DFT results

gas-phase reaction SnF4(NMe3) → SnF4 + NMe3
functional: PBE0-D3(BJ)
remark: not checked against measurements
bond dissociation enthalpy at 298 K: 133.9 kJ mol⁻¹
ΔS(298 K, 1 bar) for the reaction: 170 J/(mol K)

surface dissociation step Ti(NH)Br4* + * → Ti(NH)Br3* + Br* on N/Ti-terminated TiN(100)
functional: RPBE//rev-vdW-DF2
activation barrier relative to the adsorbed reactant: 0.31 eV